* BiTeI on Bi2Te3: HSE06 with r²SCAN's spin-orbit shift theoretical upper sheet's gap 1.17 eV
* vertical ZrSeS/Bi₂Te₂S heterostructure of monolayers: HSE06 with r²SCAN's spin-orbit shift theoretical upper sheet's gap 1.38 eV
* vertical PtTe₂/Bi₂Te₃ heterostructure of monolayers: HSE06 with r²SCAN's spin-orbit shift (remark: unreliable, as it has next to no gap) theoretical upper sheet's gap 0.646 eV
* vertical MoSSe/PbBi₂Te₄ heterostructure of monolayers: HSE06 with r²SCAN's spin-orbit shift theoretical upper sheet's gap 1.94 eV
* vertical YOI/Bi₂Te₂S heterostructure of monolayers: HSE06 with r²SCAN's spin-orbit shift theoretical upper sheet's gap 4.44 eV
* vertical GaS/Bi₂Te₂S heterostructure of monolayers: HSE06 with r²SCAN's spin-orbit shift theoretical upper sheet's gap 3.30 eV
* BiTeBr on Bi2Se3: HSE06 with r²SCAN's spin-orbit shift theoretical upper sheet's gap 1.41 eV
* vertical WS₂/GeBi₂Te₄ heterostructure of monolayers: HSE06 with r²SCAN's spin-orbit shift theoretical upper sheet's gap 2.04 eV